Simulation summary

Ta3Co3N in Fd-3m by DFT (r2SCAN) => volume 12.7 Å³ per atom